DFT (r2SCAN) gives Re on Ta's site in amorphous TaC (mean over sites) (remark: a learned potential made the glass) an electrons lost by Re according to Bader charge analysis of 0.57 e, a Bader volume of Re of 16.3 Å^3, a magnetic moment per Re atom of 0 μB and a nearest-neighbor distance of Re of 2.08 Å.

DFT (r2SCAN) gives rhenium diffusing by the vacancy mechanism in cubic RuTi (Pm-3m, cubic) (on Ru's site, paired with a vacancy of Ru) a Bader charge on Re at the saddle point of -0.94 e, a magnetic moment of Re at the transition state of 0 μB, a relaxation volume at the saddle point of -0.1 Å^3, a shortest Re-Ru interatomic distance at the saddle point of 2.59 Å and a shortest Re-Ti interatomic distance at the saddle point of 2.59 Å.

DFT (r2SCAN) gives Re on Ta's site in TiTaN2 (I41/amd) (an ordered alloy) a QTAIM atomic charge q(Re) of 1.16 e, a μ(Re) of 0 μB, a trace of the relaxation volume tensor of 0.7 Å^3, a minimum Re-N distance of 2.14 Å, a minimum Re-Ti distance of 2.72 Å and a minimum Re-Ta distance of 2.75 Å.

DFT (r2SCAN) predicts that Re on Ir's site in IrSi (Pnma) has a QTAIM atomic charge q(Re) of -0.36 e, a μ(Re) of 0 μB, a trace of the relaxation volume tensor of 0.4 Å^3, a minimum Re-Si distance of 2.44 Å and a minimum Re-Ir distance of 2.84 Å.